First-principles data

With HSE06, we obtain for a zinc substitutional on gallium in wurtzite GaN [P63mc] (charge 0, spin 1/2, about Cs symmetry, nucleus: Ga with 4 N at 1.92 to 1.96 Å, 3.28 Å from the atom with the most spin) (remark: the isotropic part lacks core polarization) an isotropic ⁶⁹Ga hyperfine coupling a of -17.9 MHz and an axial ⁶⁹Ga hyperfine coupling b (A∥ = a + 2b) of 1.32 MHz.
Calculations on nitrogen in an interstitial position in β-Ga2O3 [C2/m] (charge +1, spin 1, about Cs symmetry, nucleus: Ga with 4 O at 1.79 to 2.01 Å, 2.69 Å from the atom with the most spin) with r2SCAN on HSE06 geometries (remark: the isotropic part lacks core polarization; in a test radical the isotropic part was over 25% off the all-electron value) yield an isotropic ⁶⁹Ga hyperfine coupling a of 34.8 MHz and an axial ⁶⁹Ga hyperfine coupling b (A∥ = a + 2b) of 5.52 MHz.
With PBEsol on HSE06 geometries, we obtain for F on O's site next to interstitial F in InGaZnO4 [P2/m] (Ga and Zn ordered in rows, charge +2, spin 1, on the O site with 2 Ga and 2 Zn at a mean 1.99 Å, about C1 symmetry, nucleus: Ga with 5 O at 1.87 to 2.07 Å, 1.94 Å from the atom with the most spin) (remark: the defect's images may have set the spin's place; the isotropic part lacks core polarization) an isotropic ⁶⁹Ga hyperfine coupling a of -25.5 MHz and an axial ⁶⁹Ga hyperfine coupling b (A∥ = a + 2b) of 0.25 MHz.